Calculated properties

According to r²SCAN, GaSiO3 (space group P-31m) has a calculated Eg (direct) of 4.582 eV. At the HISS level, AuGaSe2 (space group P-4m2) (on the lattice of AgGaSe2) shows a calculated Eg (direct) of 0.427 eV.